Computed values

| Formula | Case | Method | Remark | ²H quadrupole coupling constant C_Q [MHz] | Electric-field-gradient (EFG) asymmetry η |
|---|---|---|---|---|---|
| amorphous 5:1:3 indium-gallium-zinc oxide | H atom (neighbours In at 1.83 Å (which has 4 O); nearest O at 2.63 and 2.74 Å) at an O vacancy with one H 2.5 Å away (charge -1; as H on metal; the missing O was bonded to 3 In and 1 Zn; the metals nearest to the vacant site are In at 1.6 Å, In at 1.8 Å, Zn at 2.7 Å, In at 2.7 Å and In at 3.3 Å) | LAK on r2SCAN geometries | such values missed their lab check, which had only other elements; a learned potential made the glass; metals trap two of the electrons, and in HSE06 such forms are almost never as stable as charge +1 | 0.042 | 0.21 |
| a-GaZnO (Ga:Zn = 1:1) | H atom (of a hydroxyl; nearest O at 0.969 and 2.42 Å; its O has Zn at 1.91 Å (which has 4 O), Zn at 1.99 Å (3 O)) at interstitial H (charge -1; as a hydroxyl; nearest metals Zn at 2.5 Å, Zn at 2.6 Å, Zn at 3.0 Å, Ga at 3.0 Å and Zn at 3.2 Å) | HSE06 on r2SCAN geometries | such values missed their lab check, which had only other elements; a learned potential made the glass; metals trap two of the electrons | 0.294 | 0.04 |
| amorphous 4:1:1 indium-gallium-zinc oxide | H atom (of a hydroxyl; nearest O at 0.969 and 2.51 Å; its O has Zn at 2.07 Å (which has 5 O), In at 2.25 Å (6 O), In at 2.31 Å (6 O)) at interstitial H (charge -1; as a hydroxyl; nearest metals Zn at 2.4 Å, In at 2.5 Å, Zn at 2.7 Å, In at 2.8 Å and In at 3.0 Å) | r²SCAN | such values missed their lab check, which had only other elements; a learned potential made the glass; it may ionize in a larger cell; metals trap two of the electrons, and in HSE06 such forms are almost never as stable as charge +1 | 0.286 | 0.01 |
| a-InGaO (In:Ga = 3:1) | H atom (of a hydroxyl; nearest O at 0.975 and 2.14 Å; its O has In at 2.15 Å (which has 5 O), In at 2.34 Å (6 O), In at 2.37 Å (6 O)) at interstitial H (charge -1; as a hydroxyl; nearest metals In at 2.5 Å, In at 2.5 Å, In at 2.8 Å, In at 3.0 Å and In at 3.3 Å) | LAK on r2SCAN geometries | such values missed their lab check, which had only other elements; a learned potential made the glass; it may ionize in a larger cell; metals trap two of the electrons, and in HSE06 such forms are almost never as stable as charge +1; includes a lasting rearrangement of the glass | 0.271 | 0.01 |
| a-InZnO (In:Zn = 1:2) | H atom (of a hydroxyl; nearest O at 0.976 and 1.90 Å; its O has Zn at 1.97 Å (which has 4 O), Zn at 2.19 Å (5 O)) at interstitial H (charge -1; as a hydroxyl; nearest metals Zn at 2.4 Å, Zn at 2.5 Å, Zn at 2.5 Å, Zn at 2.5 Å and In at 3.1 Å) | r²SCAN | such values missed their lab check, which had only other elements; a learned potential made the glass; it may ionize in a larger cell; metals trap two of the electrons, and in HSE06 such forms are almost never as stable as charge +1; includes a lasting rearrangement of the glass | 0.260 | 0.07 |
| a-InZnO (In:Zn = 5:1) | H atom (neighbours Zn at 1.64 Å (which has 2 O), In at 1.91 Å (6 O); nearest O at 2.35 and 2.39 Å) at an O vacancy with one H 2.3 Å away (charge -1; as H on metal; the missing O was bonded to 1 In and 2 Zn; the metals nearest to the vacant site are Zn at 1.5 Å, Zn at 1.6 Å, In at 1.8 Å, In at 3.0 Å and In at 3.7 Å) | LAK on r2SCAN geometries | such values missed their lab check, which had only other elements; a learned potential made the glass; it may ionize in a larger cell; metals trap two of the electrons, and in HSE06 such forms are almost never as stable as charge +1 | 0.069 | 0.34 |
| amorphous 1:1:4 indium-gallium-zinc oxide | H atom (neighbours Zn at 1.81 Å (which has 4 O), Ga at 1.85 Å (5 O), Zn at 2.22 Å (4 O); nearest O at 2.44 and 2.53 Å) at interstitial H (charge -1; as H on metal; nearest metals Zn at 1.8 Å, Ga at 1.8 Å, Zn at 2.2 Å, Zn at 2.5 Å and Zn at 2.7 Å) | r²SCAN | such values missed their lab check, which had only other elements; a learned potential made the glass; usually not the lowest form at this charge; the sign means little, as η is near 1 | -0.030 | 0.89 |
| amorphous InGaZnO4 of low density (4.75 g/cm³) | H atom (neighbours Ga at 1.57 Å (which has 3 O); nearest O at 2.56 and 2.71 Å) at an O vacancy holding one H (charge -1; as H on metal; the missing O was bonded to 2 In, 1 Ga and 1 Zn; nearest metals In at 1.7 Å, Ga at 2.0 Å, In at 2.4 Å, Zn at 2.7 Å and Zn at 3.4 Å) | LAK on r2SCAN geometries | such values missed their lab check, which had only other elements; a learned potential made the glass; it may ionize in a larger cell; metals trap two of the electrons, and in HSE06 such forms are almost never as stable as charge +1 | 0.069 | 0.11 |
| non-crystalline In2O3 | H atom (neighbours In at 1.81 Å (which has 4 O), In at 2.27 Å (5 O); nearest O at 2.47 and 2.49 Å; H at 2.12 Å) at an O vacancy holding two H (charge 0; as two H on metals; the missing O was bonded to 4 In; nearest metals In at 2.0 Å, In at 2.2 Å, In at 2.3 Å, In at 2.4 Å and In at 3.3 Å) | HSE06 on r2SCAN geometries | such values missed their lab check, which had only other elements; a learned potential made the glass | 0.057 | 0.05 |
| amorphous 2:3:1 indium-gallium-zinc oxide | H atom (of a hydroxyl; nearest O at 0.971 and 2.47 Å; its O has Zn at 2.23 Å (which has 5 O), Ga at 2.32 Å (5 O), In at 2.39 Å (6 O), In at 2.45 Å (6 O)) at an O vacancy holding two H (charge +2; as one H on metal and a hydroxyl; the missing O was bonded to 1 In and 2 Ga; nearest metals Ga at 1.9 Å, In at 2.1 Å, Ga at 2.5 Å, In at 3.1 Å and Ga at 3.5 Å) | HSE06 on r2SCAN geometries | such values missed their lab check, which had only other elements; a learned potential made the glass | 0.288 | 0.01 |
| amorphous 2:1:3 indium-gallium-zinc oxide | H atom (neighbours In at 1.92 Å (which has 5 O), In at 1.96 Å (4 O); nearest O at 2.67 and 2.75 Å) at interstitial H (charge -1; as H on metal; nearest metals In at 1.9 Å, In at 2.0 Å, In at 3.0 Å, Zn at 3.5 Å and Zn at 3.6 Å) | r²SCAN | such values missed their lab check, which had only other elements; a learned potential made the glass; usually not the lowest form at this charge; includes a lasting rearrangement of the glass | 0.063 | 0.04 |
| amorphous In-Ga oxide (In:Ga = 1:5) | H atom (neighbours Ga at 1.89 Å (which has 5 O), In at 1.94 Å (6 O); nearest O at 2.46 and 2.59 Å) at interstitial H (charge -1; as H on metal; nearest metals Ga at 1.9 Å, In at 1.9 Å, Ga at 3.0 Å, Ga at 3.2 Å and Ga at 3.5 Å) | HSE06 on r2SCAN geometries | such values missed their lab check, which had only other elements; a learned potential made the glass; usually not the lowest form at this charge | 0.040 | 0.41 |
| amorphous In-Ga-Zn oxide (In:Ga:Zn = 1:4:1) | H atom (of a hydroxyl; nearest O at 0.971 and 2.42 Å; its O has Ga at 1.87 Å (which has 4 O), In at 2.25 Å (6 O)) at interstitial H (charge +1; as a hydroxyl; nearest metals Ga at 2.3 Å, In at 2.8 Å, Ga at 3.0 Å, Zn at 3.1 Å and Ga at 3.2 Å) | HSE06 on r2SCAN geometries | such values missed their lab check, which had only other elements; a learned potential made the glass; includes a lasting rearrangement of the glass | 0.285 | 0.11 |
| a-GaZnO (Ga:Zn = 2:1) | H atom (neighbours Ga at 1.69 Å (which has 4 O), Zn at 2.02 Å (3 O), Ga at 2.10 Å (4 O); nearest O at 2.43 and 2.45 Å) at an O vacancy with one H 2.0 Å away (charge -1; as H on metal; the missing O was bonded to 2 Ga and 2 Zn; the metals nearest to the vacant site are Ga at 1.5 Å, Zn at 1.6 Å, Ga at 2.0 Å, Zn at 2.7 Å and Zn at 2.8 Å) | r²SCAN | such values missed their lab check, which had only other elements; a learned potential made the glass; metals trap two of the electrons | 0.038 | 0.36 |
| amorphous 3:2:1 indium-gallium-zinc oxide | H atom (of a hydroxyl; nearest O at 0.992 and 1.71 Å; its O has In at 2.17 Å (which has 6 O), In at 2.19 Å (6 O), In at 2.34 Å (5 O)) at interstitial H (charge -1; as a hydroxyl; nearest metals In at 2.5 Å, In at 2.6 Å, Ga at 2.6 Å, In at 2.6 Å and In at 2.8 Å) | LAK on r2SCAN geometries | such values missed their lab check, which had only other elements; a learned potential made the glass; it may ionize in a larger cell; metals trap two of the electrons, and in HSE06 such forms are almost never as stable as charge +1 | 0.205 | 0.06 |
| amorphous In-Ga-Zn oxide (In:Ga:Zn = 2:1:2) | H atom (neighbours Zn at 1.65 Å (which has 3 O), Zn at 1.67 Å (3 O); nearest O at 2.63 and 2.78 Å) at an O vacancy holding one H (charge +1; as H on metal; the missing O was bonded to 1 Ga and 3 Zn; nearest metals Zn at 2.0 Å, Zn at 2.2 Å, Ga at 2.3 Å, Zn at 2.7 Å and Zn at 3.3 Å) | HSE06 on r2SCAN geometries | such values missed their lab check, which had only other elements; a learned potential made the glass | 0.081 | 0.23 |
| amorphous Ga2O3 | H atom (neighbours Ga at 1.52 Å (which has 4 O); nearest O at 2.39 and 2.53 Å) at an O vacancy with one H 2.5 Å away (charge -1; as H on metal; the missing O was bonded to 3 Ga; the metals nearest to the vacant site are Ga at 1.1 Å, Ga at 1.6 Å, Ga at 2.5 Å, Ga at 3.1 Å and Ga at 3.4 Å) | HSE06 on r2SCAN geometries | such values missed their lab check, which had only other elements; a learned potential made the glass; metals trap two of the electrons | 0.084 | 0.04 |
| amorphous Ga-Zn oxide (Ga:Zn = 5:1) | H atom (of a hydroxyl; nearest O at 0.981 and 1.89 Å; its O has Ga at 2.03 Å (which has 4 O), Ga at 2.10 Å (5 O), Zn at 2.36 Å (5 O)) at interstitial H (charge +1; as a hydroxyl; nearest metals Ga at 2.4 Å, Ga at 2.4 Å, Ga at 2.5 Å, Ga at 2.9 Å and Zn at 3.1 Å) | r²SCAN | such values missed their lab check, which had only other elements; a learned potential made the glass | 0.247 | 0.11 |
| amorphous In-Ga-Zn oxide (In:Ga:Zn = 1:1:2) | H atom (of a hydroxyl; nearest O at 1.006 and 1.57 Å; its O has Ga at 1.87 Å (which has 4 O), In at 2.16 Å (5 O)) at interstitial H (charge +1; as a hydroxyl; nearest metals Ga at 2.5 Å, Zn at 2.6 Å, Ga at 2.7 Å, In at 2.7 Å and In at 2.8 Å) | HSE06 on r2SCAN geometries | such values missed their lab check, which had only other elements; a learned potential made the glass; includes a lasting rearrangement of the glass | 0.172 | 0.09 |
| a-InZnO (In:Zn = 1:5) | H atom (neighbours Zn at 1.85 Å (which has 4 O), In at 1.87 Å (4 O), In at 2.45 Å (3 O); nearest O at 2.57 and 2.58 Å) at an O vacancy holding one H (charge -1; as H on metal; the missing O was bonded to 2 In and 1 Zn; nearest metals In at 1.7 Å, Zn at 1.8 Å, In at 2.6 Å, Zn at 2.8 Å and In at 3.0 Å) | HSE06 on r2SCAN geometries | such values missed their lab check, which had only other elements; a learned potential made the glass; it may ionize in a larger cell; metals trap two of the electrons, and in HSE06 such forms are almost never as stable as charge +1 | 0.049 | 0.32 |
| a-InZnO (In:Zn = 1:3) | H atom (of a hydroxyl; nearest O at 1.001 and 1.65 Å; its O has Zn at 1.94 Å (which has 4 O), In at 2.07 Å (6 O)) at interstitial H (charge +1; as a hydroxyl; nearest metals Zn at 2.4 Å, Zn at 2.5 Å, In at 2.6 Å, In at 2.9 Å and Zn at 2.9 Å) | LAK on r2SCAN geometries | such values missed their lab check, which had only other elements; a learned potential made the glass; includes a lasting rearrangement of the glass | 0.186 | 0.08 |
| a-GaZnO (Ga:Zn = 1:5) | H atom (of a hydroxyl; nearest O at 0.983 and 2.12 Å; its O has Ga at 1.86 Å (which has 4 O), Zn at 2.05 Å (4 O)) at interstitial H (charge -1; as a hydroxyl; nearest metals Ga at 2.4 Å, Zn at 2.4 Å, Zn at 2.8 Å, Zn at 3.0 Å and Zn at 3.1 Å) | LAK on r2SCAN geometries | such values missed their lab check, which had only other elements; a learned potential made the glass; metals trap two of the electrons, and in HSE06 such forms are almost never as stable as charge +1; includes a lasting rearrangement of the glass | 0.244 | 0.04 |
| a-InZnO (In:Zn = 2:1) | H atom (neighbours In at 1.74 Å (which has 3 O), In at 2.30 Å (4 O); nearest O at 2.74 and 2.82 Å) at an O vacancy holding one H (charge -1; as H on metal; the missing O was bonded to 3 In; nearest metals In at 1.8 Å, In at 2.1 Å, In at 2.7 Å, In at 3.5 Å and In at 3.6 Å) | HSE06 on r2SCAN geometries | such values missed their lab check, which had only other elements; a learned potential made the glass; it may ionize in a larger cell; metals trap two of the electrons, and in HSE06 such forms are almost never as stable as charge +1 | 0.067 | 0.08 |
| amorphous 1:3:6 indium-gallium-zinc oxide | H atom (neighbours Zn at 1.62 Å (which has 3 O), Zn at 1.67 Å (3 O); nearest O at 2.63 and 2.64 Å) at an O vacancy holding one H (charge -1; as H on metal; the missing O was bonded to 1 Ga and 3 Zn; nearest metals Zn at 1.7 Å, Ga at 1.8 Å, Zn at 2.1 Å, Zn at 2.1 Å and Ga at 3.4 Å) | HSE06 on r2SCAN geometries | such values missed their lab check, which had only other elements; a learned potential made the glass; it may ionize in a larger cell; metals trap two of the electrons, and in HSE06 such forms are almost never as stable as charge +1 | 0.066 | 0.60 |
| amorphous 1:2:1 indium-gallium-zinc oxide | H atom (neighbours Ga at 1.56 Å (which has 3 O); nearest O at 2.59 and 2.62 Å) at interstitial H (charge -1; as H on metal; nearest metals Ga at 1.6 Å, Zn at 2.6 Å, Ga at 2.8 Å, Zn at 2.9 Å and In at 3.0 Å) | r²SCAN | such values missed their lab check, which had only other elements; a learned potential made the glass; usually not the lowest form at this charge; includes a lasting rearrangement of the glass | 0.078 | 0.05 |
| a-InGaO (In:Ga = 1:1) | H atom (of a hydroxyl; nearest O at 0.970 and 2.24 Å; its O has Ga at 1.94 Å (which has 5 O), In at 2.32 Å (6 O), In at 2.59 Å (5 O)) at interstitial H (charge -1; as a hydroxyl; nearest metals Ga at 2.3 Å, Ga at 2.6 Å, In at 2.6 Å, In at 2.9 Å and Ga at 3.1 Å) | LAK on r2SCAN geometries | such values missed their lab check, which had only other elements; a learned potential made the glass; metals trap two of the electrons, and in HSE06 such forms are almost never as stable as charge +1; includes a lasting rearrangement of the glass | 0.291 | 0.03 |
| amorphous In-Ga oxide (In:Ga = 1:2) | H atom (neighbours Ga at 1.57 Å (which has 3 O), In at 2.18 Å (3 O); nearest O at 2.73 and 2.74 Å) at an O vacancy holding one H (charge -1; as H on metal; the missing O was bonded to 1 In and 2 Ga; nearest metals Ga at 1.8 Å, In at 2.1 Å, Ga at 2.4 Å, In at 3.0 Å and Ga at 3.6 Å) | r²SCAN | such values missed their lab check, which had only other elements; a learned potential made the glass; it may ionize in a larger cell; metals trap two of the electrons, and in HSE06 such forms are almost never as stable as charge +1 | 0.074 | 0.17 |
| a-GaZnO (Ga:Zn = 1:2) | H atom (neighbours Zn at 1.66 Å (which has 3 O), Zn at 1.78 Å (4 O); nearest O at 2.53 and 2.67 Å) at an O vacancy holding one H (charge +1; as H on metal; the missing O was bonded to 4 Zn; nearest metals Zn at 1.7 Å, Zn at 2.0 Å, Zn at 2.2 Å, Zn at 2.7 Å and Zn at 3.2 Å) | r²SCAN | such values missed their lab check, which had only other elements; a learned potential made the glass | 0.053 | 0.36 |
| amorphous 3:1:1 indium-gallium-zinc oxide | H atom (of a hydroxyl; nearest O at 0.987 and 1.75 Å; its O has Zn at 2.09 Å (which has 4 O), In at 2.19 Å (6 O), In at 2.36 Å (6 O)) at interstitial H (charge -1; as a hydroxyl; nearest metals Zn at 2.5 Å, Ga at 2.7 Å, In at 2.7 Å, Zn at 2.7 Å and In at 2.9 Å) | LAK on r2SCAN geometries | such values missed their lab check, which had only other elements; a learned potential made the glass; it may ionize in a larger cell; metals trap two of the electrons, and in HSE06 such forms are almost never as stable as charge +1 | 0.227 | 0.07 |
| amorphous 4:2:3 indium-gallium-zinc oxide | H atom (neighbours Ga at 1.57 Å (which has 3 O), Zn at 2.13 Å (3 O); nearest O at 2.52 and 2.53 Å) at an O vacancy with one H 2.7 Å away (charge -1; as H on metal; the missing O was bonded to 1 In, 1 Ga and 1 Zn; the metals nearest to the vacant site are Zn at 1.8 Å, In at 1.8 Å, In at 2.8 Å, In at 2.9 Å and Ga at 3.1 Å) | HSE06 on r2SCAN geometries | such values missed their lab check, which had only other elements; a learned potential made the glass; metals trap two of the electrons, and in HSE06 such forms are almost never as stable as charge +1 | 0.073 | 0.12 |
| a-InGaO (In:Ga = 2:1) | H atom (of a hydroxyl; nearest O at 0.968 and 2.08 Å; its O has In at 2.15 Å (which has 5 O), In at 2.38 Å (4 O)) at interstitial H (charge -1; as a hydroxyl; nearest metals In at 2.8 Å, In at 2.8 Å, In at 3.0 Å, In at 3.0 Å and In at 3.2 Å) | HSE06 on r2SCAN geometries | such values missed their lab check, which had only other elements; a learned potential made the glass; metals trap two of the electrons, and in HSE06 such forms are almost never as stable as charge +1; includes a lasting rearrangement of the glass | 0.295 | 0.07 |
| amorphous 1:3:2 indium-gallium-zinc oxide | H atom (neighbours Ga at 1.82 Å (which has 4 O), In at 2.10 Å (5 O); nearest O at 2.35 and 2.55 Å) at interstitial H (charge -1; as H on metal; nearest metals Ga at 1.8 Å, In at 2.1 Å, Ga at 2.5 Å, Zn at 2.6 Å and Ga at 2.6 Å) | HSE06 on r2SCAN geometries | such values missed their lab check, which had only other elements; a learned potential made the glass; usually not the lowest form at this charge | 0.025 | 0.72 |